When intermetallic Ca3Mg7Al2 in R-3m, #166 is calculated with r2SCAN meta-GGA, the mean atoms-in-molecules (AIM) charge on Ca is 1.29 e, the mean atoms-in-molecules (AIM) charge on Mg is 0.31 e and the mean atoms-in-molecules (AIM) charge on Al is -3.00 e. We ran r2SCAN+rVV10 on RbCeRhS3 in P21/m and found that its n(Rb 4p) per atom summed over filled states is 6.0, its rubidium 4p band centre (filled states only, Fermi level at zero) is -11.29 eV, its n(Ce 5d) per atom summed over filled states is 2.1, its n(Ce 4f) per atom summed over filled states is 1.1, its cerium 4f band centre (filled states only, Fermi level at zero) is -1.13 eV and its n(Rh 4d) per atom summed over filled states is 8.1. We ran r2SCAN+rVV10 on TlLuGeSe3 in P2_1/m, #11 and found that its calculated smallest direct gap is 1.37 eV and its calculated SOC-corrected band gap is 1.03 eV. When K2PrInI6 in R3 is calculated with r2SCAN+rVV10, the shortest Pr–I distance is 3.13 Å, the shortest In–I distance is 3.35 Å and the shortest K–I distance is 3.45 Å.